Calculated properties

Compound; System; Functional; Remark; Result
c-CH2CH2CH2CH2CH2CH/Ru(10-11); -; RPBE//rev-vdW-DF2; the same calculation in rev-vdW-DF2 missed its lab check; formation energy ΔEf with respect to gaseous CH4 and H2 5.80 eV
c-C(C)CCHCHCH/Rh(211); -; rev-vdW-DF2; this method missed its lab check; formation energy ΔEf with respect to gaseous CH4 and H2 5.98 eV
an O vacancy near the interface of HfO2 on Si(001); 3.8 Å into the amorphous HfO2 from interface 1, the upper (001) face of Si against HfO2, at a site bonded to 4 Hf, Fermi level at the VBM of Si, against O2 molecules; HISS; "one site in one model; not checked against measurements"; "formation energy (q = +1) 4.32 eV; formation energy (q = 0) 6.44 eV"
SiH2Cl* on Mo(110); -; rev-vdW-DF2; "this method missed its lab check; some starts fell apart, so it may be short-lived"; formation energy relative to SiH4(g), HCl(g) and H2(g) -2.97 eV
H_i point defect near the interface of a-HfO2 on a-In3GaZn2O8; 5.6 Å into the amorphous HfO2 from interface 2, bonded to 1 Hf + 1 O at charge +1, bonded to 2 Hf at charge -1, Fermi level at the VBM of amorphous In3GaZn2O8, against H2 molecules; DFT-r2SCAN; "one site in one model; not checked against measurements"; "formation energy (q = +1) -2.03 eV; formation energy (q = -1) 3.00 eV"
CH3CH2CH adsorbed on Si-terminated PtSi(011) (axes b < a < c); -; optB88-vdW//rev-vdW-DF2; the same calculation in rev-vdW-DF2 missed its lab check; formation energy ΔEf with respect to gaseous CH4 and H2 2.00 eV
fluorine substituting for oxygen in amorphous gallium zinc oxide with Ga:Zn = 1:5; O site whose first shell was Zn at 1.96, 2.00, 2.02 and 2.03 Å, electron chemical potential at the CBM, atomic chemical potentials set by ½F2 and ½O2; DFT-r2SCAN; "a learned potential made the glass; not checked against measurements; one site in one model; the ion has left its site, so it's more like an interstitial near a neutral vacancy; in a larger cell the conduction band may take its electrons"; defect formation energy, q = -1 0.75 eV
F on O's site in amorphous InGaZnO4; at an O site originally bonded to Ga at 1.89 Å, Zn at 2.02 Å, In at 2.18 Å, Fermi level at the conduction band minimum, against ½F2 and ½O2; DFT-HSE06; "a learned potential made the glass; not checked against measurements; one site in one model"; "defect formation energy, q = +1 -0.97 eV; defect formation energy, q = -1 1.63 eV"
F on O's site in amorphous In-Ga oxide (In:Ga = 1:1); at an O site originally bonded to Ga at 1.85 Å, Ga at 1.88 Å, Ga at 2.04 Å, Fermi level at the conduction band minimum, against ½F2 and ½O2; DD-PBE0; "a learned potential made the glass; not checked against measurements; one site in one model"; defect formation energy, q = -1 1.66 eV
Mo((CH3)3CN)(NH2) adsorbed on Mo/N-terminated β-Mo2N(001); -; optB88-vdW//rev-vdW-DF2; "the same calculation in rev-vdW-DF2 missed its lab check; the program warned about an electronic state"; formation energy ΔEf with respect to solid molybdenum and gaseous CH4, NH3 and H2 0.67 eV
Nb(CO)/NbSi2(10-12) (Si-terminated); -; optB88-vdW//rev-vdW-DF2; "the same calculation in rev-vdW-DF2 missed its lab check; the surface itself rearranges"; formation energy ΔEf with respect to solid niobium and gaseous CH4, H2O and H2 1.08 eV
Sc(Me-amd) adsorbed on Al/Sc-terminated Al3Sc(111); Me-amd: N,N'-dimethylacetamidinate; RPBE//rev-vdW-DF2; the same calculation in rev-vdW-DF2 missed its lab check; formation energy ΔEf with respect to solid scandium and gaseous CH4, NH3 and H2 3.70 eV
B2/Al3Ti(110) (Al-terminated); -; optB88-vdW//rev-vdW-DF2; the same calculation in rev-vdW-DF2 missed its lab check; formation energy ΔEf with respect to gaseous BH3 and H2 -1.23 eV
CH3C(N)CH2O adsorbed on Cu(111); -; optB88-vdW//rev-vdW-DF2; the same calculation in rev-vdW-DF2 missed its lab check; reaction energy of formation from gaseous CH4, NH3, H2O and H2 3.65 eV
substitutional N at the O site in a-InGaZnO with In:Ga:Zn = 10:1:1; on a threefold O site with Ga (1.84, 1.86 Å) and Zn (1.94 Å) neighbors in the defect-free host, Fermi energy at the conduction band edge, with respect to ½N2 and ½O2; HSE06 (relaxed in HSE06); "a learned potential made the glass; not checked against measurements, and a related check on crystals missed; one site in one model; includes a lasting rearrangement of the glass; the glass itself moved as HSE06 relaxed it"; "defect formation energy, q = 0 4.25 eV; defect formation energy, q = -1 4.21 eV"
an N vacancy near the interface of pseudomorphic Al0.25Ga0.75N on GaN(0001); 6.2 Å into the GaN from interface 2, the N face, (000-1), of GaN against Al0.25Ga0.75N, at a site bonded to 4 Ga, Fermi level at the VBM of GaN, against N2 molecules; DFT-HSE06; "one site in one model; not checked against measurements"; "formation energy (q = +3) 0.14 eV; formation energy (q = +2) 0.66 eV; formation energy (q = +1) 1.08 eV; formation energy (q = 0) 4.19 eV; formation energy (q = -1) 7.37 eV"
c-C(CHC)CHCHCHCH/Co(0001); -; rev-vdW-DF2; this method missed its lab check; formation energy ΔEf with respect to gaseous CH4 and H2 6.88 eV
SiHCl2 on Si-terminated tetragonal MoSi2(112) with 12.1 preadsorbed O atoms per nm²; surface cell area 1.24 nm²; r²SCAN+rVV10//rev-vdW-DF2; "the same calculation in rev-vdW-DF2 missed its lab check on clean surfaces; the surface itself rearranges; the layer has a lower arrangement that the search missed; may include a further rebuilding of the surface"; formation energy relative to HCl(g), SiH4(g) and H2(g) -1.98 eV
CHCHCCHCH* on Ni(111); -; rev-vdW-DF2; this method missed its lab check; formation energy ΔEf with respect to gaseous CH4 and H2 5.02 eV
fluorine substituting for oxygen in amorphous indium zinc oxide with In:Zn = 5:1; at an O site with original Zn–O bonds of 1.97 and 2.01 Å and In–O bonds of 2.16 and 2.18 Å, EF at the CBM, referenced to ½F2 and ½O2; HISS; "a learned potential made the glass; not checked against measurements; one site in one model"; "defect formation energy, q = +1 -1.05 eV; defect formation energy, q = -1 0.82 eV"
COH* on Ir(111); -; RPBE//rev-vdW-DF2; the same calculation in rev-vdW-DF2 missed its lab check; formation energy relative to CH4(g), H2O(g) and H2(g) 1.40 eV
hydrogen interstitial defect in a-In-Ga-O, In/Ga = 3/1; site-averaged, EF at the CBM, relative to ½H2; DFT-r2SCAN; "a learned potential made the glass; not checked against measurements; some of its traps are shallow in r2SCAN, and may ionise in a larger cell"; "defect formation energy, q = -1 1.20 eV; formation energy E_f of the -1 charge state (-1 state restricted to the hydride) 1.70 eV"
N on O's site in amorphous In-Ga-Zn oxide (In:Ga:Zn = 2:3:1); at an O site originally bonded to Ga at 1.86 Å, Ga at 2.06 Å, In at 2.20 Å, In at 2.23 Å, Fermi level at the conduction band minimum, against ½N2 and ½O2; HISS; "a learned potential made the glass; not checked against measurements, and a related check on crystals missed; a single hole may be bound too weakly; one site in one model"; defect formation energy, q = 0 5.01 eV
interstitial Cl in amorphous Ga2O3; at a site where it rests at charge -1 as a chloride ion, with Cl bonded to Ga at 2.30 Å, Ga at 2.56 Å, Fermi level at the conduction band minimum, against ½Cl2; HSE06 (relaxed in HSE06); "a learned potential made the glass; not checked against measurements; one site in one model"; defect formation energy, q = -1 -0.87 eV
CH3N(CH2)CH2CHN(CH3)CH3 adsorbed on CoSi(100) exposing both Co and Si atoms; -; optB88-vdW//rev-vdW-DF2; the same calculation in rev-vdW-DF2 missed its lab check; formation energy relative to CH4(g), NH3(g) and H2(g) 4.51 eV
H_i point defect near the interface of a-HfO2 on a-InGa3Zn2O8; 1.2 Å inside a-InGa3Zn2O8 from interface 2, coordinated by 1 O (q = +1) or 2 Zn (q = -1), EF = EV of a-InGa3Zn2O8, H2 molecule reference; HISS; "one site in one model; not converged with the cell's size; not checked against measurements"; formation energy (q = -1) 4.03 eV
Hf(MeCp)(NH3) adsorbed on Hf/N-terminated HfN(100); -; RPBE//rev-vdW-DF2; "the same calculation in rev-vdW-DF2 missed its lab check; the program warned about an electronic state"; formation energy ΔEf with respect to solid hafnium and gaseous CH4, NH3 and H2 7.05 eV
substitutional N at the O site in a-InGaZnO with In:Ga:Zn = 1:4:1; O site whose first shell was Zn (1.96, 1.98 Å), Ga (2.02 Å) and In (2.17 Å), electron chemical potential at the CBM, atomic chemical potentials set by ½N2 and ½O2; DD-PBE0; "a learned potential made the glass; not checked against measurements, and a related check on crystals missed; one site in one model"; defect formation energy, q = -1 3.09 eV
one H substituting for O in amorphous In-Ga-Zn oxide (In:Ga:Zn = 3:1:2); site-averaged, Fermi level at the conduction band minimum (n-type limit), ½O2 and ½H2 references; DFT-r2SCAN; "a learned potential made the glass; not checked against measurements; some of its traps are shallow in r2SCAN, and may ionise in a larger cell"; defect formation energy, q = -1 5.08 eV
interstitial O near the Si(001)/Si4O5N2 interface; 0.5 Å into the amorphous Si4O5N2 from interface 2, bonded to 2 Si at charge 0, Fermi level at the VBM of Si, against O2 molecules; DFT-HSE06; "one site in one model; the defect moves or rebonds away from this site; not checked against measurements"; formation energy (q = 0) -3.90 eV
Al(Me-amd)(CH3) adsorbed on Al-terminated θ-CuAl2(001); Me-amd: N,N'-dimethylacetamidinate; RPBE//rev-vdW-DF2; the same calculation in rev-vdW-DF2 missed its lab check; formation energy ΔEf with respect to solid aluminum and gaseous CH4, NH3 and H2 4.87 eV
SiHI2/TaSi2(10-12) (Si-terminated); -; r²SCAN+rVV10//rev-vdW-DF2; "the same calculation in rev-vdW-DF2 missed its lab check; some starts fell apart, so it may be short-lived"; formation energy relative to HI(g), SiH4(g) and H2(g) -2.61 eV